Crystal; Space group; System; Theory; Remark; Result
Hf2SeSF4; P4/mmm; +5.4% shear strain between [001] and [110]; CHGNet 0.3.0 (machine-learned potential); -; "ΔE vs. the undeformed cell 3.817 meV per atom; shear stress 0.979 GPa"
Pb2TiSnO6; I4mm; uniaxial [100] strain of -1%; SevenNet-l3i5 (machine-learned potential); -; "ΔE vs. the undeformed cell 0.818 meV per atom; σ (uniaxial, tension positive) -1.936 GPa"
InGaAl2O6; Cm; +3% biaxial strain in the (100) plane; PBEsol; -; "ΔE vs. the undeformed cell 15.16 meV per atom; direction-averaged in-plane stress σip (positive for tension) 7.371 GPa"
InGa2ScN4; P-42m; uniaxial [100] strain of -1%; MACE-MPA-0 (machine-learned potential); -; "ΔE vs. the undeformed cell 0.354 meV per atom; σ (uniaxial, tension positive) -0.839 GPa"
SiGe; Cm; +1.2% uniaxial strain along [010]; CHGNet 0.3.0 (machine-learned potential); -; "ΔE vs. the undeformed cell 0.301 meV per atom; σ (uniaxial, tension positive) 0.339 GPa"
MgPb; P4/mmm; biaxially strained by +1.2% in the (001) plane; PBE+D3(BJ); doubtful; ΔE vs. the undeformed cell 2.099 meV per atom
ZnSiO3 (zinc metasilicate); Cm; uniaxial [001] strain of +1%; rigid-ion Morse (force field); -; "ΔE vs. the undeformed cell 0.386 meV per atom; σ (uniaxial, tension positive) 1.241 GPa"
IrNi7Si8; Cm; biaxially strained by +3% in the (001) plane; GFN1-xTB (tight binding); doubtful: it relaxed to a cell whose proportions differ from the given one's by over 8%; "ΔE vs. the undeformed cell 10.52 meV per atom; direction-averaged in-plane stress σip (positive for tension) 3.729 GPa"
TiSiO4 (titanium orthosilicate); Cmmm; biaxially strained by -1% in the (001) plane; rigid-ion Morse (force field); -; "ΔE vs. the undeformed cell 2.704 meV per atom; direction-averaged in-plane stress σip (positive for tension) -4.717 GPa"
GeSiO4; P2_1; uniaxial [100] strain of +3%; SevenNet-l3i5 (machine-learned potential); -; "ΔE vs. the undeformed cell 2.248 meV per atom; σ (uniaxial, tension positive) 1.539 GPa"
ceria (CeO2); Fm-3m; uniaxial [110] strain of +2%; r²SCAN; -; "ΔE vs. the undeformed cell 2.493 meV per atom; σ (uniaxial, tension positive) 3.248 GPa"
Mg3Ti2O7; Cmc2_1; biaxially strained by +1.2% in the (001) plane; PET-MAD-S 1.6 (machine-learned potential); -; "ΔE vs. the undeformed cell 2.754 meV per atom; direction-averaged in-plane stress σip (positive for tension) 3.586 GPa"
Li5TaO5; C2/m; +1.5% axial strain along [100] at fixed cross-section; vdW-DF-cx; -; "ΔE vs. the undeformed cell 1.135 meV per atom; σ (uniaxial, tension positive) 2.400 GPa"
YCl3 (yttrium chloride); -; two-dimensional (2D) nanosheet, in-plane εxx = εyy = -0.75%; PET-OMAD-S (machine-learned potential); -; "ΔE vs. the undeformed cell 0.424 meV per atom; mean in-plane 2D stress (positive = tensile) -0.175 N/m"
Li2TaNbO6; R3; biaxially strained by -1.2% in the (0001) plane; PET-MAD-S 1.6 (machine-learned potential); -; "ΔE vs. the undeformed cell 3.452 meV per atom; direction-averaged in-plane stress σip (positive for tension) -4.178 GPa"
Mn2FeNi; P2/m; biaxially strained by -0.8% in the (001) plane; MEAM (force field); -; "ΔE vs. the undeformed cell 1.328 meV per atom; direction-averaged in-plane stress σip (positive for tension) -2.263 GPa"
Hf2NbMoN4; P-6m2; +0.5% biaxial strain in the (0001) plane; PET-OMAD-S (machine-learned potential); -; "ΔE vs. the undeformed cell 0.784 meV per atom; direction-averaged in-plane stress σip (positive for tension) 2.331 GPa"
L12 lanthanum tristannide; Pm-3m; +2.25% axial strain along [001] at fixed cross-section; LDA; -; "ΔE vs. the undeformed cell 3.680 meV per atom; σ (uniaxial, tension positive) 1.896 GPa"
InGaZnO4 (IGZO); R3m; biaxially strained by +2% in the (0001) plane; PBE; -; "ΔE vs. the undeformed cell 6.703 meV per atom; direction-averaged in-plane stress σip (positive for tension) 4.407 GPa"
Ge9Si; I-4m2; biaxially strained by +2.4% in the (001) plane, cell otherwise fixed; PET-OMat-S (machine-learned potential); -; "ΔE vs. the undeformed cell 11.05 meV per atom; direction-averaged in-plane stress σip (positive for tension) 2.960 GPa"
Hf5CN4; R-3m; biaxially strained by +0.75% in the (0001) plane; SevenNet-0 (machine-learned potential); -; "ΔE vs. the undeformed cell 1.502 meV per atom; direction-averaged in-plane stress σip (positive for tension) 2.675 GPa"
InGa3Te2Se2; P3m1; biaxially strained by -4.5% in the (0001) plane; PET-OMat-S+D3(BJ) (machine-learned potential); -; "ΔE vs. the undeformed cell 32.08 meV per atom; direction-averaged in-plane stress σip (positive for tension) -4.131 GPa"
ZnBi; Pbca; +1.6% biaxial strain in the (001) plane; SevenNet-l3i5 (machine-learned potential); -; "ΔE vs. the undeformed cell 1.695 meV per atom; direction-averaged in-plane stress σip (positive for tension) 0.587 GPa"
Zn2SSe; P-4m2; biaxially strained by +2.4% in the (110) plane; PET-OMat-S+D3(BJ) (machine-learned potential); -; "ΔE vs. the undeformed cell 5.774 meV per atom; direction-averaged in-plane stress σip (positive for tension) 1.792 GPa"
BC2N; Pmm2; uniaxial [010] strain of +4.5%; LDA; -; "ΔE vs. the undeformed cell 30.50 meV per atom; σ (uniaxial, tension positive) 35.82 GPa"
perovskite potassium magnesium fluoride; -; biaxially strained by +3% in the (001) plane, cell otherwise fixed; PBEsol; -; "ΔE vs. the undeformed cell 10.71 meV per atom; direction-averaged in-plane stress σip (positive for tension) 4.471 GPa"
ScGa3O6; R3; uniaxial [11-20] strain of +1.5%; MACE-MPA-0 (machine-learned potential); -; "ΔE vs. the undeformed cell 1.582 meV per atom; σ (uniaxial, tension positive) 3.244 GPa"
B4 magnesium oxide; -; uniaxial [1-100] strain of -0.8%; PBEsol; -; "ΔE vs. the undeformed cell 0.264 meV per atom; σ (uniaxial, tension positive) -0.849 GPa"
4H-gallium selenide; -; biaxially strained by -1.2% in the (0001) plane; PBE+D3(BJ); -; "ΔE vs. the undeformed cell 2.523 meV per atom; direction-averaged in-plane stress σip (positive for tension) -1.403 GPa"
Li2BiNbO6; R-3; biaxially strained by +1% in the (0001) plane; PET-MAD-S 1.6 (machine-learned potential); -; "ΔE vs. the undeformed cell 1.252 meV per atom; direction-averaged in-plane stress σip (positive for tension) 1.771 GPa"
ScMg2Se3F; P-6m2; biaxially strained by -1.5% in the (0001) plane; PBE; -; "ΔE vs. the undeformed cell 4.834 meV per atom; direction-averaged in-plane stress σip (positive for tension) -2.723 GPa"
LiBe2SiGe; P4/nmm; biaxially strained by -1.5% in the (001) plane; PBE; -; "ΔE vs. the undeformed cell 3.199 meV per atom; direction-averaged in-plane stress σip (positive for tension) -2.665 GPa"